Zr3VFe4 (P4/mmm) was studied in r2SCAN, where its NN V–Fe separation equals 2.61 Å and its NN Zr–Fe separation equals 2.74 Å.

Within r2SCAN, AuPt₅V₄ (P4/mmm, tetragonal) is found to have a NN V–Pt separation of 2.64 Å, an Au–Au nearest-neighbor distance of 2.73 Å and a Pt–Pt nearest-neighbor distance of 2.73 Å.

Within r2SCAN+rVV10, Bi₅FrS₈ (C2/m, monoclinic) is found to have a NN Bi–S separation of 2.73 Å and a NN Fr–S separation of 3.76 Å.

Al₂BPd₈ (C2/m, monoclinic) was studied in r2SCAN, where its NN Pd–B separation equals 2.10 Å and its NN Pd–Al separation equals 2.46 Å.

AuGe₂PtSc₂ (P3m1, trigonal) was studied in r2SCAN, where its NN Pt–Ge separation equals 2.54 Å, its NN Au–Ge separation equals 2.58 Å, its NN Sc–Pt separation equals 2.79 Å and its NN Sc–Ge separation equals 2.83 Å.

Ac₂O₂Se (P-3m1, trigonal) was studied in r2SCAN, where its NN Ac–O separation equals 2.50 Å and its NN Ac–Se separation equals 3.25 Å.

Ta5AlSi2 (I4/mcm) was studied in r2SCAN, where its Si–Si nearest-neighbor distance equals 2.41 Å, its NN Ta–Si separation equals 2.59 Å and its NN Ta–Al separation equals 2.75 Å.

Al₄TaTi₅ (P4/mmm, tetragonal) was studied in r2SCAN, where its NN Ti–Al separation equals 2.77 Å and its NN Ti–Ta separation equals 2.81 Å.

Within r2SCAN+rVV10, RbCd4P3 (R-3m) is found to have a NN Cd–P separation of 2.56 Å and a NN Rb–P separation of 3.46 Å.

O₅Pb₂Re (P2/c, monoclinic) was studied in r2SCAN, where its NN Re–O separation equals 1.80 Å and its NN Pb–O separation equals 2.25 Å.

Within r2SCAN, Al₂CPtTi₃ (Fd-3m, cubic) is found to have a NN Ti–C separation of 2.17 Å and a NN Pt–Al separation of 2.52 Å.

Within r2SCAN+U, Sr3Ti2VO8 (P-3m1) is found to have a NN Ti–O separation of 1.78 Å, a NN V–O separation of 2.09 Å and a NN Sr–O separation of 2.30 Å.

Within r2SCAN+rVV10, C₈H₁₄ClN₃O₄ (P-1, triclinic) is found to have a NN H–O separation of 1.01 Å, a NN H–N separation of 1.04 Å, a NN C–H separation of 1.08 Å, a NN C–O separation of 1.21 Å, a NN C–N separation of 1.35 Å and a NN H–Cl separation of 1.95 Å.

Th(SO4)(TeO3) (P21/c) was studied in r2SCAN, where its NN S–O separation equals 1.47 Å, its NN Te–O separation equals 1.85 Å and its NN Th–O separation equals 2.29 Å.

Ca₃NiSb₃ (C2/m, monoclinic) was studied in r2SCAN+rVV10, where its NN Ni–Sb separation equals 2.54 Å, its Sb–Sb nearest-neighbor distance equals 3.08 Å and its NN Ca–Sb separation equals 3.10 Å.

Within r2SCAN, Sc10Ge3Te3 (P-62m) is found to have a NN Sc–Ge separation of 2.77 Å, a Sc–Sc nearest-neighbor distance of 2.81 Å and a NN Sc–Te separation of 2.81 Å.